According to PBEsol, neutral C_N (site 3 of 5) in triclinic C1 Hf4 N5 Ti2 (P1) (calculated in a cell of 24 atoms) has a density of states within about 0.4 eV of the Fermi level of 0.298 states/eV per atom.
At the PBEsol level, In_Zn in trigonal Eu1 Sb2 Zn2 (P-3m1) ((0001) biaxial strain ε∥ = -2% (ordered-cell indexing), 1 of 12 sublattice sites) (remark: doubtful) shows a density of states within about 0.4 eV of the Fermi level of 0.942 states/eV per atom.
At the r2SCAN level, the (100) orthorhombic Ag1 Rb2 Se4 V1 surface (Fddd) (5.9 Å thick layer) shows a computed band gap of 0.21 eV.
According to HSE06, neutral Zn_S (next to 1 Cd and 3 Zn) in monoclinic Cd1 S2 Te2 Zn3 (Pm) (calculated in a cell of 32 atoms) has a computed widest gap near the Fermi level of 0.336 eV and a computed gap between filled and empty levels of 0.336 eV.
According to HSE06, neutral Mo_V in rhombohedral F6 Mo1 V1 (R-3) (calculated in a cell of 32 atoms) has a mean outward shift of the defect site's first shell of neighbours of 0.101 Å and a largest shift of a host atom of 0.162 Å.
According to PBEsol, the (110) surface of NbCuAl (I4mm) (8.1 Å film) has a density of states within about 0.2 eV of the Fermi level of 0.570 states/eV per atom.
According to r2SCAN, Ge substituting for Al (site 1 of 2) in Ga2AlAs3 (R3) (1 in 8) has a lattice constant a of 6.946 Å, a lattice constant c of 19.77 Å, a mean distance from the doped site to its 4 nearest neighbours of 2.505 Å and a change in volume per atom of 0.688 %.
According to PBEsol, Ge_P (next to 4 N) in orthorhombic N6 O1 P4 (Pnnm) (substitution level 1/16) has a net spin moment of the cell of 0.974 μB and a largest spin moment on one atom of 0.077 μB.
According to LDA, a neutral Zr vacancy in ScZr2ZnN (P4/mmm) (30-atom cell) has a density of states within about 0.4 eV of the Fermi level of 0.613 states/eV per atom.
At the vdW-DF2 level, the (010) orthorhombic Mo2 V1 surface (Cmcm) (13.0 Å thick layer) shows a surface energy of 2.45 J/m2.
According to LDA, orthorhombic Ni2 P2 Yb1 (Fmmm) has a density of states within about 0.4 eV of the Fermi level of 0.502 states/eV per atom.
At the HSE06 level, the (001) marcasite-type NiSe2 surface (Pnnm) (5.4 Å thick layer) shows a density of states within about 0.2 eV of the Fermi level of 0.290 states/eV per atom.
According to r2SCAN+D3(BJ)-ATM+SOC, an isolated sheet of rhombohedral In1 S1 (R-3m) (thickness 1 layer) has an ionization energy of 6.61 eV.
At the optB88-vdW level, a neutral Hf-on-Ti antisite (next to 4 C and 2 N) in TiHfCN (Pmm2) (32-atom cell) shows a density of states within about 0.4 eV of the Fermi level of 0.281 states/eV per atom.
According to r2SCAN, the (110) tetragonal Ag1 Al2 V1 surface (P4/mmm) (5.8 Å thick layer) (remark: doubtful) has a work function of 4.25 eV.
At the r2SCAN+SOC level, triclinic Cl5 In1 La4 (P-1) shows a density of states within about 0.4 eV of the Fermi level of 0.503 states/eV per atom.